Computed values

r2SCAN+D3(BJ) predicts that In4Ga2Te3Se3 (space group P3m1) has a mean electron mass of 0.11 m_e.
HSE06+D3(BJ) predicts that trigonal MoW3S7Te (space group P3m1) has a mean electron mass of 0.39 m_e.